Relaxed structures from a DFT study of interstitial Si near the interface of Si4O5N2 on Si(001)

They can include metastable forms and reference structures, such as a clean host or a free molecule. Learned potentials proposed many of the starting structures, and made any amorphous part.

A periodic cell (H6N22O54Si155, charge +2), relaxed in r2SCAN:
237
Lattice="11.5491 0 0 0 11.5491 0 -0.5436 -0.5228 28.8671" pbc="T T T"
O 10.915 7.29 0.162
O 3.31 11.329 0.321
O 0.4 11.352 0.293
Si 10.306 11.419 0.478
Si 2.198 3.557 0.638
Si 9.298 3.848 0.554
O 5.155 6.025 0.585
Si 4.576 7.535 0.642
Si 4.953 11.253 0.607
Si 5.2 3.281 0.808
Si 9.467 7.446 0.989
Si 2.273 7.588 0.991
Si 1.85 11.352 1.105
Si 9.562 1.791 1.789
O 5.538 8.065 1.851
Si 9.554 9.579 1.937
Si 5.474 5.232 2.021
Si 1.791 5.529 2.001
Si 5.49 1.456 2.121
Si 1.838 1.828 2.218
Si 9.377 5.517 2.217
Si 5.534 9.663 2.269
Si 1.819 9.42 2.358
Si 7.587 1.722 3.239
Si 11.35 1.86 3.388
Si 7.389 5.606 3.401
Si 11.404 5.56 3.407
Si 7.621 9.653 3.363
Si 3.647 5.562 3.483
Si 11.338 9.455 3.489
Si 3.699 1.725 3.609
Si 3.687 9.57 3.72
Si 7.5 3.649 4.712
Si 7.503 7.613 4.68
Si 7.591 -0.065 4.789
Si 11.373 3.703 4.836
Si 3.697 7.514 4.848
Si 11.35 7.5 4.789
Si 11.354 11.449 4.754
Si 3.696 3.688 4.891
Si 3.639 11.451 5.031
Si 9.413 3.698 6.144
Si 9.405 7.536 6.116
Si 1.659 -0.113 6.22
Si 9.476 -0.107 6.174
Si 1.743 3.676 6.208
Si 5.642 3.668 6.187
Si 1.735 7.54 6.157
Si 5.64 7.565 6.154
Si 5.664 11.429 6.183
Si 1.709 5.627 7.539
Si 5.679 5.63 7.513
Si 9.415 5.63 7.513
Si 1.689 9.479 7.504
Si 5.643 9.49 7.517
Si 9.444 9.478 7.492
Si 1.699 1.777 7.584
Si 5.646 1.764 7.562
Si 9.452 1.793 7.552
Si 3.677 1.674 8.845
Si 3.694 5.635 8.826
Si 3.655 9.578 8.791
Si 7.538 1.754 8.933
Si 11.357 1.771 8.949
Si 7.54 5.633 8.936
Si 11.339 5.631 8.91
Si 7.543 9.499 8.9
Si 11.354 9.494 8.891
Si 3.683 3.6 10.205
Si 11.351 7.589 10.247
Si 3.662 7.681 10.195
Si -0.183 -0.162 10.309
Si 3.659 -0.168 10.303
Si 7.529 -0.157 10.317
Si 7.535 3.684 10.254
Si 11.345 3.696 10.272
Si 7.546 7.585 10.262
Si 3.632 5.64 11.531
Si 1.725 3.623 11.639
Si 9.428 3.634 11.627
Si 5.631 3.656 11.642
Si 9.461 7.62 11.638
Si 5.613 7.693 11.62
Si 1.751 -0.17 11.682
Si 5.574 -0.16 11.659
Si 9.455 -0.153 11.686
Si 1.705 7.599 11.659
Si 9.493 5.615 12.824
Si 5.619 5.7 12.926
Si 5.559 1.738 13.044
Si 1.686 5.588 13.033
Si 1.741 1.735 13.091
Si 9.441 1.756 13.066
Si 1.807 9.485 13.109
Si 5.616 9.546 13.141
Si 9.447 9.503 13.085
Si 7.607 5.792 14.119
Si 11.257 5.421 14.324
Si 7.485 1.723 14.398
Si 3.696 5.681 14.369
Si -0.159 9.421 14.412
Si -0.197 1.7 14.464
Si 3.67 1.805 14.46
Si 7.564 9.643 14.534
Si 3.713 9.471 14.554
Si 7.322 3.853 15.307
Si -0.128 7.372 15.551
Si 7.535 7.58 15.632
Si -0.185 -0.246 15.832
Si 3.6 3.794 15.776
Si 3.729 -0.096 15.851
Si -0.279 3.588 15.882
Si 3.731 7.497 15.916
Si 7.619 -0.005 16.085
Si 9.053 3.859 16.785
Si 5.618 4.45 16.819
Si 9.488 7.089 16.814
H 1.716 1.67 17.039
Si 5.784 6.805 16.977
Si 1.673 6.881 16.961
Si 1.739 0.171 17.058
Si 1.69 4.372 17.1
Si 5.577 -0.041 17.344
N 9.283 5.431 17.428
Si 9.681 -0.045 17.505
O 8.287 2.757 17.796
O 1.357 7.857 18.241
O 5.356 10.102 18.217
N 5.643 1.344 18.448
O 6.031 3.953 18.355
N 9.78 7.63 18.44
O 10.247 1.119 18.536
O 6.286 6.967 18.524
O 9.463 10.223 18.47
Si 6.889 2.597 18.638
O 1.988 3.697 18.563
Si 9.701 6 18.976
Si 1.841 -0.059 19.399
O 11.138 5.431 19.461
Si 9.381 8.933 19.451
N 3.558 -0.112 19.624
O 3.408 8.659 19.561
Si 4.423 9.929 19.57
Si 1.8 8.373 19.711
Si 4.536 1.312 19.823
Si 7.134 7.052 19.917
N 1.043 1.482 19.966
N 7.792 8.656 20.028
Si 10.863 1.323 20.053
O 7.393 2.322 20.135
Si 1.924 3.031 20.055
N 8.479 5.91 20.137
N 1.18 9.987 20.076
N 3.485 2.52 20.587
O 1.352 7.093 20.683
O 7.551 -0.305 20.804
Si 0.441 5.692 20.833
O 10.367 9.023 20.783
O 5.408 9.694 20.824
O 10.592 -0.011 20.911
O 10.136 2.506 20.892
H 6.126 6.819 20.949
O 1.323 4.287 20.982
Si 7.013 9.742 21.087
Si -0.111 10.195 21.207
Si 7.047 1.177 21.261
N 5.365 1.148 21.367
Si 9.009 5.638 21.752
N 10.744 5.864 22.034
H 2.895 0.527 22.102
Si 3.879 1.613 22.101
O 8.614 4.149 22.237
Si 9.254 2.67 22.274
O 8.006 1.639 22.472
O 8.094 6.702 22.555
O 7.322 9.277 22.617
O 0.534 10.386 22.686
Si 7.229 7.82 23.329
O 5.642 7.435 23.365
O 10.198 2.448 23.553
O 3.947 2.057 23.664
Si 10.963 6.163 23.725
H 1.22 4.687 23.759
O 10.808 7.748 24.071
Si 1.012 10.899 24.18
H 7.075 4.376 24.336
N 0.864 5.461 24.307
O 3.227 8.101 24.335
O 2.524 -0.069 24.375
O 9.643 5.536 24.454
O 0.068 0.568 24.647
Si 4.705 7.518 24.684
Si 3.583 1.04 24.928
Si 10.493 1.678 24.941
N 7.839 7.749 24.927
N 0.88 9.49 25.134
N 7.107 4.953 25.165
Si 8.383 6.084 25.319
Si 10.907 8.76 25.342
O 4.923 0.278 25.421
O 4.596 6.032 25.369
O 9.792 9.923 25.417
Si 2.199 8.508 25.544
O 9.207 0.933 25.587
N 5.381 8.623 25.82
O 10.993 2.804 25.974
Si 1.353 5.554 25.962
Si 7.063 8.835 26.037
N 7.277 10.556 26.018
O 3.028 1.946 26.147
Si 5.729 5.15 26.157
O 1.81 7.082 26.214
Si 8.903 11.025 26.224
O 2.477 4.472 26.393
Si 5.942 -0.074 26.648
O 10.874 7.923 26.722
O 2.96 9.38 26.662
N 5.097 3.675 26.786
N 8.87 6.152 26.945
Si 3.404 3.29 27.006
N 0.01 5.264 27.011
Si 4.459 9.108 27.166
O 6.504 1.302 27.3
Si -0.393 3.627 27.344
O 6.288 6.037 27.412
Si 10.459 6.516 27.421
O 7.455 8.386 27.557
O 9.232 11.022 27.82
Si 6.085 2.758 27.91
Si 7.621 6.796 27.938
N 5.107 10.546 27.876
O 0.722 2.83 28.193
O 4.392 7.904 28.23
O 9.898 3.608 28.328
O 7.43 3.46 28.473
H 1.204 7.319 28.508
N 3.193 2.991 28.727

A periodic cell (H6N22O54Si155, charge +2), relaxed in r2SCAN:
237
Lattice="11.5491 0 0 0 11.5491 0 -0.5436 -0.5228 28.8671" pbc="T T T"
O 10.917 7.289 0.162
O 0.399 11.349 0.295
O 3.308 11.326 0.321
Si 10.305 11.418 0.477
Si 2.194 3.555 0.639
Si 9.3 3.845 0.552
O 5.147 6.02 0.584
Si 4.572 7.533 0.641
Si 4.95 11.25 0.605
Si 5.191 3.276 0.808
Si 9.469 7.444 0.988
Si 2.27 7.586 0.99
Si 1.849 11.351 1.106
Si 9.566 1.789 1.79
O 5.532 8.06 1.854
Si 9.555 9.578 1.937
Si 5.468 5.228 2.019
Si 1.792 5.527 2.002
Si 5.485 1.452 2.122
Si 1.838 1.825 2.22
Si 9.382 5.514 2.214
Si 5.532 9.659 2.267
Si 1.819 9.417 2.359
Si 7.586 1.727 3.23
Si 11.354 1.859 3.393
Si 7.389 5.593 3.389
Si 11.406 5.556 3.409
Si 7.619 9.65 3.36
Si 3.644 5.557 3.488
Si 11.339 9.454 3.491
Si 3.696 1.723 3.615
Si 3.686 9.567 3.721
Si 7.496 3.645 4.711
Si 7.495 7.6 4.661
Si 7.584 -0.061 4.777
Si 11.376 3.702 4.841
Si 11.351 7.5 4.789
Si 11.362 11.444 4.761
Si 3.699 3.685 4.897
Si 3.698 7.514 4.851
Si 3.64 11.443 5.037
Si 9.411 3.699 6.141
Si 5.648 7.53 6.147
Si 9.395 7.505 6.098
Si 1.664 -0.09 6.238
Si 5.667 -0.102 6.186
Si 9.47 -0.087 6.159
Si 1.744 3.681 6.211
Si 5.644 3.67 6.195
Si 1.734 7.509 6.165
Si 9.362 9.474 7.424
Si 5.655 5.62 7.536
Si 9.404 5.623 7.524
Si 1.709 9.474 7.493
Si 5.705 9.478 7.467
Si 1.723 1.794 7.604
Si 5.636 1.769 7.579
Si 9.444 1.797 7.554
Si 1.741 5.616 7.565
Si 3.743 9.501 8.812
Si 11.264 9.486 8.85
Si 3.684 1.777 8.897
Si 7.537 1.767 8.939
Si 11.358 1.804 8.933
Si 3.698 5.61 8.889
Si 7.53 5.623 8.944
Si 11.346 5.606 8.9
Si 7.542 9.49 8.925
Si 1.739 9.469 10.23
Si 3.7 -0.127 10.285
Si 7.526 -0.148 10.315
Si 11.333 -0.118 10.313
Si -0.186 3.695 10.306
Si 3.693 3.679 10.271
Si 7.52 3.683 10.278
Si 11.333 7.545 10.273
Si 3.697 7.559 10.254
Si 7.528 7.574 10.274
Si 9.428 3.644 11.626
Si 1.77 3.654 11.627
Si 5.603 3.69 11.637
Si 5.602 7.669 11.639
Si 5.587 -0.155 11.692
Si 9.434 -0.152 11.712
Si 1.766 -0.105 11.741
Si 1.743 7.489 11.716
Si 9.438 7.609 11.658
Si 9.478 5.607 12.857
Si 5.536 5.694 12.861
Si 5.565 1.774 13.035
Si 1.755 5.513 13.038
Si 1.746 1.823 13.132
Si 9.44 1.771 13.075
Si 1.807 9.462 13.133
Si 5.622 9.53 13.137
Si 9.44 9.497 13.098
Si 7.514 5.784 14.06
Si -0.235 5.429 14.286
Si 3.711 5.676 14.342
Si 7.479 1.728 14.405
Si -0.169 9.419 14.428
Si -0.201 1.711 14.477
Si 3.692 1.82 14.473
Si 7.556 9.634 14.548
Si 3.732 9.464 14.566
Si 7.326 3.865 15.303
Si -0.125 7.36 15.549
Si 7.528 7.553 15.611
Si -0.181 -0.238 15.834
Si 3.733 -0.093 15.848
Si 3.615 3.813 15.781
Si -0.272 3.612 15.876
Si 3.732 7.473 15.905
Si 7.622 -0.006 16.084
Si 9.059 3.861 16.776
Si 5.629 4.448 16.829
Si 9.482 7.087 16.801
H 1.722 1.671 17.037
Si 5.784 6.803 16.976
Si 1.679 6.883 16.96
Si 1.745 0.172 17.057
Si 1.701 4.374 17.098
Si 5.582 -0.041 17.344
N 9.285 5.431 17.424
Si 9.68 -0.041 17.503
O 8.296 2.752 17.785
O 1.359 7.858 18.241
O 5.362 10.104 18.219
N 5.648 1.346 18.445
O 6.049 3.956 18.366
N 9.774 7.634 18.428
O 10.251 1.12 18.536
O 6.286 6.975 18.523
O 9.462 10.228 18.469
Si 6.902 2.595 18.634
O 1.987 3.698 18.565
Si 9.703 6.005 18.968
Si 1.846 -0.058 19.398
Si 9.381 8.933 19.444
O 11.14 5.44 19.459
N 3.563 -0.108 19.623
O 3.412 8.661 19.563
Si 4.427 9.931 19.57
Si 1.804 8.374 19.709
Si 4.54 1.317 19.819
Si 7.136 7.054 19.912
N 1.046 1.482 19.967
N 7.794 8.657 20.028
Si 10.867 1.322 20.052
O 7.41 2.311 20.128
Si 1.926 3.033 20.054
N 8.483 5.914 20.133
N 1.184 9.988 20.074
N 3.487 2.521 20.587
O 1.356 7.096 20.685
O 7.557 -0.308 20.811
Si 0.443 5.696 20.83
O 10.37 9.022 20.775
O 5.41 9.696 20.827
O 10.595 -0.011 20.912
O 10.142 2.505 20.893
H 6.132 6.82 20.949
O 1.324 4.29 20.983
Si 7.015 9.74 21.088
Si -0.109 10.193 21.201
Si 7.053 1.175 21.258
N 5.371 1.154 21.363
Si 9.011 5.639 21.745
N 10.746 5.865 22.033
H 2.905 0.522 22.101
Si 3.884 1.612 22.097
O 8.618 4.15 22.233
Si 9.257 2.671 22.271
O 8.009 1.641 22.472
O 8.097 6.697 22.559
O 7.322 9.273 22.619
O 0.534 10.378 22.683
Si 7.23 7.815 23.328
O 5.643 7.429 23.367
O 10.198 2.449 23.554
O 3.949 2.054 23.662
Si 10.962 6.161 23.723
H 1.236 4.702 23.75
O 10.804 7.746 24.071
Si 1.012 10.893 24.175
H 7.075 4.372 24.339
N 0.864 5.462 24.307
O 3.227 8.096 24.337
O 2.523 -0.072 24.373
O 9.647 5.532 24.459
O 0.066 0.561 24.642
Si 4.706 7.514 24.684
Si 3.583 1.037 24.923
Si 10.495 1.675 24.937
N 7.838 7.746 24.928
N 0.88 9.487 25.134
N 7.109 4.949 25.169
Si 8.384 6.081 25.318
Si 10.907 8.758 25.341
O 4.922 0.276 25.423
O 4.597 6.03 25.373
O 9.791 9.921 25.42
Si 2.198 8.504 25.545
O 9.209 0.933 25.59
N 5.381 8.62 25.82
O 11.003 2.797 25.971
Si 1.352 5.553 25.961
Si 7.063 8.833 26.036
N 7.277 10.555 26.02
O 3.027 1.944 26.144
Si 5.73 5.147 26.16
O 1.811 7.079 26.219
Si 8.903 11.024 26.223
O 2.475 4.47 26.395
Si 5.942 -0.076 26.647
O 10.875 7.921 26.722
O 2.96 9.378 26.663
N 5.096 3.672 26.79
N 8.868 6.151 26.946
Si 3.402 3.287 27.004
N 0.009 5.261 27.011
Si 4.458 9.105 27.165
O 6.503 1.299 27.304
Si -0.395 3.623 27.339
O 6.287 6.033 27.417
Si 10.459 6.514 27.419
O 7.453 8.384 27.558
O 9.23 11.021 27.821
Si 6.081 2.753 27.913
Si 7.621 6.795 27.938
N 5.106 10.544 27.877
O 0.711 2.827 28.201
O 4.392 7.904 28.232
O 9.887 3.602 28.313
O 7.422 3.455 28.487
H 1.2 7.316 28.508
N 3.187 2.986 28.725

A periodic cell (H6N22O54Si155, charge +2), relaxed in r2SCAN:
237
Lattice="11.5491 0 0 0 11.5491 0 -0.5436 -0.5228 28.8671" pbc="T T T"
O 10.913 7.289 0.163
O 0.397 11.349 0.296
O 3.309 11.326 0.321
Si 10.302 11.418 0.477
Si 2.202 3.554 0.636
Si 9.294 3.846 0.552
O 5.155 6.021 0.586
Si 4.577 7.532 0.641
Si 4.952 11.251 0.604
Si 5.202 3.279 0.806
Si 9.464 7.444 0.987
Si 2.274 7.584 0.989
Si 1.849 11.35 1.104
Si 9.56 1.789 1.788
O 5.537 8.062 1.854
Si 9.552 9.578 1.937
Si 5.473 5.229 2.022
Si 1.794 5.524 1.998
Si 5.489 1.453 2.12
Si 1.842 1.825 2.217
Si 9.373 5.515 2.215
Si 5.533 9.661 2.268
Si 1.82 9.416 2.356
Si 7.585 1.721 3.24
Si 11.352 1.865 3.381
Si 11.404 5.549 3.397
Si 7.387 5.599 3.403
Si 7.618 9.65 3.365
Si 3.647 5.556 3.485
Si 11.338 9.453 3.486
Si 3.702 1.724 3.612
Si 3.687 9.567 3.72
Si 7.499 3.644 4.716
Si 7.501 7.611 4.679
Si 11.364 11.452 4.744
Si 7.589 -0.069 4.793
Si 11.378 3.701 4.836
Si 3.693 7.513 4.848
Si 11.354 7.49 4.772
Si 3.695 3.685 4.896
Si 3.637 11.445 5.032
Si 9.416 3.697 6.141
Si 9.412 7.506 6.101
Si 1.659 -0.093 6.224
Si 5.66 -0.097 6.193
Si 9.485 -0.088 6.16
Si 1.742 3.681 6.215
Si 5.643 3.67 6.189
Si 1.728 7.508 6.152
Si 5.639 7.524 6.156
Si 9.521 9.473 7.429
Si 5.646 5.613 7.539
Si 9.425 5.621 7.524
Si 1.623 9.47 7.457
Si 5.62 9.48 7.486
Si 1.712 1.786 7.6
Si 5.628 1.777 7.58
Si 9.466 1.796 7.555
Si 1.729 5.621 7.562
Si 3.565 9.493 8.817
Si 3.677 1.778 8.893
Si 7.542 1.786 8.919
Si 3.689 5.607 8.889
Si 7.535 5.61 8.925
Si 11.349 5.625 8.921
Si 7.621 9.489 8.861
Si 11.352 9.485 8.922
Si 11.364 1.788 8.956
Si 5.571 9.534 10.202
Si -0.175 -0.15 10.307
Si 3.615 -0.118 10.286
Si 7.561 -0.11 10.323
Si -0.178 3.699 10.297
Si 3.672 3.676 10.272
Si 7.528 3.686 10.287
Si 3.616 7.547 10.255
Si 7.562 7.544 10.283
Si -0.179 7.577 10.267
Si 9.44 3.649 11.626
Si 1.761 3.658 11.645
Si 5.594 3.679 11.621
Si 1.738 -0.172 11.72
Si 9.477 -0.15 11.713
Si 5.562 -0.087 11.729
Si 1.721 7.559 11.681
Si 5.58 7.588 11.675
Si 9.479 7.614 11.654
Si 5.524 5.624 12.922
Si 9.478 5.614 12.854
Si 1.747 5.579 12.979
Si 1.739 1.766 13.079
Si 5.556 1.833 13.098
Si 9.444 1.776 13.073
Si 1.795 9.46 13.104
Si 9.448 9.499 13.099
Si 5.612 9.524 13.17
Si 7.525 5.787 14.068
Si -0.221 5.441 14.269
Si 3.664 5.673 14.349
Si 7.497 1.73 14.417
Si -0.157 9.423 14.428
Si -0.187 1.708 14.465
Si 3.647 1.82 14.481
Si 3.69 9.463 14.566
Si 7.568 9.637 14.553
Si 7.322 3.869 15.31
Si -0.133 7.364 15.546
Si 7.52 7.554 15.617
Si -0.185 -0.234 15.833
Si 3.592 3.812 15.789
Si 3.729 -0.095 15.851
Si -0.272 3.618 15.855
Si 3.724 7.474 15.907
Si 7.621 -0.005 16.092
Si 9.062 3.86 16.774
Si 5.615 4.447 16.827
Si 9.482 7.086 16.801
H 1.722 1.673 17.044
Si 5.772 6.802 16.977
Si 1.666 6.886 16.962
Si 1.739 0.173 17.06
Si 1.685 4.378 17.104
Si 5.576 -0.041 17.344
N 9.285 5.43 17.424
Si 9.685 -0.041 17.506
O 8.293 2.753 17.784
O 1.352 7.862 18.244
O 5.358 10.104 18.219
N 5.645 1.347 18.445
O 6.042 3.955 18.362
N 9.77 7.634 18.429
O 10.247 1.123 18.541
O 6.282 6.972 18.523
O 9.464 10.228 18.471
Si 6.898 2.596 18.631
O 1.969 3.699 18.569
Si 9.7 6.004 18.968
Si 1.842 -0.058 19.401
Si 9.379 8.933 19.445
O 11.137 5.44 19.461
N 3.56 -0.108 19.623
O 3.408 8.662 19.564
Si 4.423 9.932 19.571
Si 1.8 8.375 19.712
Si 4.536 1.318 19.818
Si 7.133 7.054 19.912
N 1.043 1.481 19.972
N 7.791 8.659 20.027
Si 10.864 1.322 20.057
O 7.407 2.314 20.126
Si 1.919 3.033 20.058
N 8.48 5.914 20.133
N 1.182 9.989 20.08
N 3.483 2.522 20.586
O 1.354 7.095 20.687
O 7.553 -0.306 20.808
Si 0.441 5.696 20.832
O 10.367 9.021 20.777
O 5.407 9.697 20.827
O 10.589 -0.012 20.914
O 10.14 2.506 20.897
H 6.13 6.821 20.949
O 1.32 4.289 20.988
Si 7.012 9.742 21.087
Si -0.113 10.193 21.205
Si 7.05 1.178 21.256
N 5.368 1.156 21.362
Si 9.009 5.64 21.746
N 10.743 5.866 22.034
H 2.902 0.523 22.101
Si 3.881 1.614 22.096
O 8.614 4.152 22.235
Si 9.253 2.673 22.274
O 8.005 1.643 22.471
O 8.095 6.699 22.558
O 7.32 9.275 22.618
O 0.528 10.38 22.688
Si 7.229 7.818 23.327
O 5.641 7.431 23.366
O 10.193 2.452 23.558
O 3.947 2.055 23.662
Si 10.961 6.161 23.723
H 1.232 4.699 23.752
O 10.805 7.746 24.073
Si 1.008 10.896 24.178
H 7.073 4.378 24.332
N 0.863 5.46 24.308
O 3.225 8.099 24.336
O 2.52 -0.07 24.373
O 9.646 5.533 24.459
O 0.064 0.565 24.646
Si 4.703 7.515 24.682
Si 3.581 1.038 24.922
Si 10.49 1.677 24.941
N 7.837 7.747 24.926
N 0.878 9.489 25.137
N 7.107 4.951 25.164
Si 8.383 6.082 25.317
Si 10.906 8.758 25.343
O 4.919 0.274 25.421
O 4.594 6.03 25.368
O 9.789 9.92 25.42
Si 2.197 8.506 25.544
O 9.204 0.933 25.59
N 5.38 8.62 25.819
O 10.992 2.799 25.978
Si 1.351 5.553 25.961
Si 7.061 8.832 26.035
N 7.275 10.554 26.018
O 3.027 1.944 26.143
Si 5.729 5.148 26.155
O 1.809 7.08 26.217
Si 8.901 11.023 26.223
O 2.476 4.471 26.396
Si 5.94 -0.077 26.645
O 10.873 7.921 26.724
O 2.959 9.377 26.664
N 5.096 3.673 26.784
N 8.867 6.15 26.945
Si 3.403 3.288 27.002
N 0.009 5.262 27.013
Si 4.458 9.105 27.165
O 6.502 1.299 27.299
Si -0.393 3.625 27.345
O 6.285 6.034 27.413
Si 10.457 6.513 27.42
O 7.453 8.383 27.556
O 9.228 11.02 27.821
Si 6.085 2.755 27.905
Si 7.619 6.794 27.936
N 5.106 10.543 27.876
O 0.721 2.827 28.195
O 4.393 7.904 28.232
O 9.901 3.607 28.334
O 7.431 3.457 28.466
H 1.203 7.315 28.507
N 3.195 2.986 28.724

A periodic cell (H6N22O54Si155, charge +3, net moment 1 μB), relaxed in r2SCAN:
237
Lattice="11.5491 0 0 0 11.5491 0 -0.5436 -0.5228 28.8671" pbc="T T T"
O 10.913 7.288 0.164
O 0.392 11.347 0.315
O 3.308 11.332 0.349
Si 9.293 3.846 0.546
Si 10.293 11.418 0.476
Si 2.195 3.549 0.628
O 5.159 6.018 0.592
Si 4.582 7.532 0.636
Si 4.954 11.268 0.598
Si 5.199 3.271 0.789
Si 9.462 7.441 0.982
Si 2.277 7.579 0.981
Si 1.841 11.351 1.113
Si 9.555 1.79 1.794
O 5.551 8.076 1.835
Si 9.542 9.573 1.939
Si 5.475 5.226 2.025
Si 1.79 5.522 2.006
Si 5.495 1.465 2.14
Si 1.83 1.835 2.236
Si 9.375 5.512 2.214
Si 5.538 9.66 2.289
Si 1.812 9.399 2.365
Si 7.592 1.716 3.25
Si 11.341 1.856 3.392
Si 11.401 5.549 3.399
Si 7.39 5.593 3.399
Si 7.621 9.649 3.378
Si 3.642 5.54 3.481
Si 11.326 9.458 3.486
Si 3.696 1.718 3.614
Si 3.675 9.561 3.722
Si 7.491 3.644 4.716
Si 7.495 7.601 4.678
Si 7.583 -0.07 4.803
Si 11.376 3.703 4.84
Si 3.699 7.497 4.849
Si 11.358 7.49 4.779
Si 11.358 11.443 4.762
Si 3.694 3.68 4.906
Si 3.641 11.437 5.038
Si 9.411 3.699 6.131
Si 9.406 7.516 6.096
Si 9.474 -0.112 6.171
Si 1.741 3.681 6.218
Si 5.642 3.669 6.198
Si 1.732 7.523 6.154
Si 5.641 7.544 6.156
Si 1.659 11.433 6.229
Si 5.658 11.421 6.2
Si 9.453 1.794 7.533
Si 5.641 5.623 7.534
Si 9.415 5.621 7.508
Si 1.705 9.467 7.498
Si 5.621 9.473 7.517
Si 9.445 9.459 7.461
Si 1.712 1.776 7.589
Si 5.629 1.761 7.571
Si 1.74 5.626 7.559
Si 3.647 9.466 8.826
Si 3.676 1.818 8.885
Si 7.543 1.778 8.911
Si 11.351 1.798 8.927
Si 3.693 5.64 8.896
Si 7.534 5.621 8.92
Si 11.343 5.619 8.896
Si 11.347 9.449 8.859
Si 7.546 9.451 8.864
Si 3.658 -0.159 10.187
Si 7.609 -0.177 10.227
Si 11.298 -0.176 10.221
Si 3.652 7.6 10.247
Si 11.35 7.567 10.245
Si -0.185 3.698 10.281
Si 3.68 3.704 10.265
Si 7.524 3.685 10.262
Si 7.543 7.565 10.256
Si 5.692 -0.073 11.622
Si 9.433 3.65 11.608
Si 1.758 3.666 11.621
Si 5.603 3.698 11.615
Si 1.72 7.505 11.617
Si 5.591 7.624 11.577
Si 9.457 7.594 11.626
Si 9.458 -0.15 11.696
Si 1.638 -0.089 11.66
Si 3.682 10.472 12.454
Si 9.476 5.61 12.845
Si 5.538 5.689 12.859
Si 5.58 1.8 13.04
Si 1.739 5.572 12.976
Si 1.723 1.797 13.083
Si 9.442 1.776 13.053
Si 1.672 9.37 13.077
Si 5.735 9.447 13.122
Si 9.439 9.486 13.066
Si 7.516 5.778 14.048
Si -0.227 5.431 14.261
Si 3.686 5.651 14.306
Si 7.497 1.735 14.402
Si 3.67 1.8 14.44
Si -0.203 1.721 14.46
Si -0.225 9.432 14.484
Si 7.617 9.651 14.602
Si 3.719 9.436 14.669
Si 7.327 3.869 15.301
Si -0.134 7.347 15.549
Si 7.527 7.54 15.605
Si -0.188 -0.205 15.845
Si 3.603 3.801 15.762
Si 3.736 -0.073 15.871
Si -0.276 3.62 15.86
Si 3.727 7.391 15.924
Si 7.631 0.022 16.104
Si 9.058 3.859 16.778
Si 5.618 4.432 16.819
Si 9.48 7.082 16.808
H 1.733 1.674 17.03
Si 5.798 6.787 16.983
Si 1.654 6.87 16.974
Si 1.74 0.175 17.072
Si 1.695 4.358 17.096
Si 5.59 -0.037 17.363
N 9.284 5.429 17.428
Si 9.686 -0.028 17.522
O 8.292 2.754 17.788
O 1.358 7.861 18.243
O 5.362 10.104 18.221
O 6.038 3.951 18.357
N 9.77 7.635 18.428
N 5.652 1.347 18.456
O 6.294 6.966 18.524
O 9.466 10.23 18.468
O 10.25 1.132 18.55
Si 6.9 2.6 18.642
O 1.985 3.689 18.561
Si 9.702 6.005 18.974
Si 1.847 -0.056 19.414
Si 9.38 8.936 19.447
O 11.142 5.445 19.458
N 3.565 -0.107 19.625
O 3.412 8.662 19.561
Si 4.427 9.931 19.576
Si 1.804 8.375 19.715
Si 4.54 1.318 19.828
Si 7.138 7.055 19.921
N 1.048 1.482 19.975
N 7.793 8.661 20.028
Si 10.869 1.327 20.067
O 7.407 2.321 20.136
Si 1.927 3.034 20.058
N 8.483 5.915 20.138
N 1.185 9.99 20.08
N 3.489 2.524 20.59
O 1.356 7.097 20.687
O 7.555 -0.302 20.807
Si 0.444 5.697 20.832
O 10.371 9.022 20.775
O 5.411 9.698 20.83
O 10.594 -0.011 20.917
O 10.144 2.512 20.902
O 1.325 4.292 20.98
H 6.128 6.824 20.951
Si 7.016 9.745 21.091
Si -0.111 10.193 21.207
Si 7.053 1.18 21.265
N 5.371 1.155 21.371
Si 9.011 5.64 21.751
N 10.746 5.864 22.034
H 2.902 0.528 22.104
Si 3.883 1.617 22.104
O 8.612 4.153 22.239
Si 9.255 2.676 22.278
O 8.01 1.642 22.477
O 8.096 6.703 22.558
O 7.326 9.279 22.62
O 0.531 10.377 22.688
Si 7.23 7.821 23.328
O 5.641 7.438 23.365
O 10.198 2.455 23.558
O 3.947 2.058 23.669
Si 10.963 6.162 23.724
H 1.235 4.7 23.754
O 10.805 7.745 24.074
Si 1.008 10.895 24.179
H 7.072 4.379 24.33
N 0.865 5.462 24.309
O 3.223 8.105 24.338
O 2.521 -0.073 24.374
O 9.647 5.533 24.458
O 0.065 0.564 24.646
Si 4.702 7.521 24.68
Si 3.579 1.035 24.923
Si 10.492 1.677 24.938
N 7.837 7.746 24.928
N 0.876 9.49 25.14
N 7.106 4.952 25.163
Si 8.383 6.081 25.314
Si 10.905 8.758 25.343
O 4.917 0.273 25.423
O 4.592 6.035 25.367
O 9.788 9.92 25.419
Si 2.195 8.509 25.547
O 9.205 0.935 25.589
N 5.379 8.625 25.819
O 10.995 2.799 25.974
Si 1.351 5.556 25.961
Si 7.062 8.832 26.035
N 7.276 10.554 26.021
O 3.025 1.939 26.148
Si 5.727 5.152 26.15
O 1.81 7.082 26.222
Si 8.903 11.025 26.219
O 2.474 4.472 26.4
Si 5.944 -0.076 26.64
O 10.871 7.923 26.726
O 2.955 9.383 26.669
N 5.093 3.675 26.781
N 8.866 6.148 26.945
Si 3.402 3.287 26.993
N 0.009 5.263 27.014
Si 4.455 9.107 27.161
O 6.507 1.299 27.296
Si -0.397 3.626 27.338
O 6.282 6.033 27.414
Si 10.455 6.514 27.419
O 7.449 8.383 27.559
O 9.234 11.023 27.819
Si 6.086 2.757 27.893
Si 7.616 6.793 27.932
N 5.102 10.548 27.878
O 0.715 2.824 28.193
O 4.389 7.907 28.23
O 9.896 3.602 28.328
O 7.423 3.459 28.473
H 1.203 7.315 28.501
N 3.191 2.983 28.725
